DFT results

DFT (r2SCAN) run on MoPt2-type CrNi2 finished: V/N = 10.6 Å^3/atom
SG4 run on KGeSb (R3m) (remark: doubtful) finished: conduction-band effective mass = 0.25 m₀
DFT (r2SCAN) run on ScPt2Ga intermetallic (P63/mmc) finished: mass density = 12.29 g cm⁻³, avg. NN distance r_NN = 2.642 Å, lattice parameter a = 4.263 Å, cell length c = 8.670 Å, mean distance d_avg of the 6 nearest atoms from the Ga site = 2.580 Å
r2SCAN+SOC run on BaInAlGe2 (P3m1) finished: V/N = 26.8 Å^3/atom
rVV10 run on TaMoS3Te (P3m1), (0001)-plane biaxial strain: +1% finished: spin polarisation of the electronic states near the Fermi level = -5.36 %, largest single-site spin moment (m_max) = 0.257 Bohr magnetons, strain-induced change in total energy = 2.191 meV atom⁻¹, mean in-plane stress (negative in compression) = 1.612 GPa
DFT-PBEsol run on ZnYSn2 intermetallic (I4/mmm) finished: ρ_0λ averaged over transport directions = 13.65 10⁻¹⁶ Ω m², in-plane ρλ product = 12.73 10⁻¹⁶ Ω m², ρλ along the c-axis = 15.96 10⁻¹⁶ Ω m², ν_VRH = 0.244, longitudinal sound speed in the polycrystalline material = 4.182 km s⁻¹, S-wave velocity of the polycrystalline material = 2.434 km s⁻¹
MS0 run on MoSiGe (P3212) finished: excess enthalpy over a mechanical mixture of P6222 MoSi2 and P6222 MoGe2 = 25.52 meV atom⁻¹
r2SCAN+D3(BJ) run on In3Te4 (indium telluride) (R-3m), -1.5% [1-100] uniaxial strain finished: average Poisson strain = 0.498 %